Calculated properties

Calculations on cadmium incorporated on the aluminum sublattice in AlRh3 (P4/mbm) (1 in 8) with HISS yield a density of states within about 0.4 eV of the Fermi level of 0.507 states/eV per atom.
Calculations on AlMoV6 (Amm2) with HSE06 yield a density of states within about 0.4 eV of the Fermi level of 0.751 states/eV per atom.
With HISS, we obtain for neutral antisite platinum on the zirconium sublattice in MgPdPtZr (F-43m) (32-atom cell) a density of states within about 0.4 eV of the Fermi level of 0.443 states/eV per atom.
With r2SCAN, we obtain for a neutral vacancy on the tin sublattice in SnZr2 (I4/mmm) (27-atom cell) (remark: doubtful: the average over energy may be far from the value at the Fermi level itself, and can even change the other way) a density of states within about 0.4 eV of the Fermi level of 0.686 states/eV per atom.